First-principles data

We ran B2GP-PLYP-D3(BJ)//ωB97X-D3(BJ) on dissociative electron attachment to gas-phase GaI2 yielding GaI⁻ + I (remark: not checked against measurements) and found that its thermochemical threshold at 0 K is 0.65 eV.

When the gas-phase dissociative ionization e⁻ + BMe2(iPr) → BMe2⁺ + iPr + 2 e⁻ is calculated with ωB97M-V//ωB97X-D3(BJ) (remark: not checked against measurements), the thermochemical threshold at 0 K is 9.99 eV.

We ran CCSD(T)//ωB97X-D3(BJ) on the gas-phase ion-pair formation e⁻ + AlMe2(GeH3) → AlMe(GeH3)⁺ + CH3⁻ + e⁻ (remark: not checked against measurements) and found that its thermochemical threshold at 0 K is 9.65 eV.

When the gas-phase dissociative electron attachment e⁻ + SiHEt2 → SiHEt + C2H5⁻ is calculated with B2GP-PLYP-D3(BJ)//ωB97X-D3(BJ) (remark: not checked against measurements), the thermochemical threshold at 0 K is 2.95 eV.

We ran CCSD(T)//ωB97X-D3(BJ) on electron-impact dissociative attachment of HfFCl3 gas forming HfFCl2 and Cl⁻ (remark: not checked against measurements) and found that its thermochemical threshold at 0 K is 1.70 eV.

We ran CCSD(T)//ωB97X-D3(BJ) on ion-pair production in the gas phase (e + InF(NH2) → In(NH2)⁺ + F⁻ + e) (remark: not checked against measurements) and found that its thermochemical threshold at 0 K is 7.67 eV.

When the gas-phase electron-impact dissociative ionization e + HNCO → HNC⁺ + O + 2e (parent molecule: isocyanic acid) is calculated with PBE0-D3(BJ)//ωB97X-D3(BJ), the thermochemical threshold at 0 K is 17.97 eV.

When the production of NH2⁻ plus BF(NH2) by dissociative attachment of a free electron to vapor-phase BF(NH2)2 is calculated with ωB97M-V//ωB97X-D3(BJ) (remark: not checked against measurements), the thermochemical threshold at 0 K is 4.97 eV.

We ran B2GP-PLYP-D3(BJ)//ωB97X-D3(BJ) on the gas-phase dissociative electron attachment e⁻ + VO(OMe)3 → VO(OMe)2 + OCH3⁻ (remark: not checked against measurements) and found that its thermochemical threshold at 0 K is 2.59 eV.

We ran r2SCAN-D4//ωB97X-D3(BJ) on the gas-phase dissociative ionization e⁻ + SnCl3I → SnCl2I⁺ + Cl + 2 e⁻ (remark: not checked against measurements) and found that its thermochemical threshold at 0 K is 11.78 eV.

We ran CCSD(T)//ωB97X-D3(BJ) on the gas-phase dissociative electron attachment e⁻ + MoCl(OMe) → MoCl⁻ + OCH3 (remark: not checked against measurements; a ground state's spin is unsure) and found that its thermochemical threshold at 0 K is 2.44 eV.

We ran CCSD(T)//ωB97X-D3(BJ) on the gas-phase dissociative ionization e⁻ + TiH → Ti + H⁺ + 2 e⁻ (remark: not checked against measurements; a ground state's spin is unsure) and found that its thermochemical threshold at 0 K is 15.71 eV.

When the gas-phase dissociative ionization e⁻ + ZrCl3(OSiH3) → ZrCl2(OSiH3) + Cl⁺ + 2 e⁻ is calculated with CCSD(T)//ωB97X-D3(BJ) (remark: not checked against measurements), the thermochemical threshold at 0 K is 17.88 eV.

When the gas-phase dissociative ionization e⁻ + BiMe3 → BiMe2⁺ + CH3 + 2 e⁻ is calculated with PBE0-D3(BJ)//ωB97X-D3(BJ) (remark: not checked against measurements), the thermochemical threshold at 0 K is 9.31 eV.

We ran B2GP-PLYP-D3(BJ)//ωB97X-D3(BJ) on the gas-phase dissociative ionization e⁻ + Al(OMe)2 → Al(OMe) + OCH3⁺ (rearranged) + 2 e⁻ (remark: not checked against measurements) and found that its thermochemical threshold at 0 K is 9.94 eV.

When the gas-phase dissociative electron attachment e⁻ + GeMe2(iPr) → GeMe(iPr) + CH3⁻ is calculated with PBE0-D3(BJ)//ωB97X-D3(BJ) (remark: not checked against measurements), the thermochemical threshold at 0 K is 2.23 eV.